Calculated properties

tetragonal strontium titanium trioxide (I4/mcm), Hf on the Ti site ($\mathrm{Hf_{Ti}}$), charge 0, atom: Sr with 12 O at 2.63 to 2.95 Å, 3.4 Å from the defect by r2SCAN ΔSCF (remark: such values missed their lab check, which had only other elements) → core-level Sr 3d binding-energy shift (relative to the perfect crystal) 0.05 eV, initial-state part of the Sr 3d shift (relative to the perfect crystal) 0.05 eV, final-state (screening) part of the Sr 3d shift (relative to the perfect crystal) 0.00 eV